r²SCAN predicts that Zn3P2 (zinc phosphide) (Ia-3, cubic) has a net magnetic moment of 0.00 μB/atom.

r²SCAN gives the (1-11) surface of SiB8O8F12 (P1) a surface energy of 0.10 J/m2.